Computed values

Pd3Sc2Te3 (palladium scandium telluride) [Imm2, #44]
functional: HSE06
theoretical band gap: 0.75 eV

Be5Sb2Br4 [P31m]
functional: r2SCAN+rVV10
theoretical band gap: 2.58 eV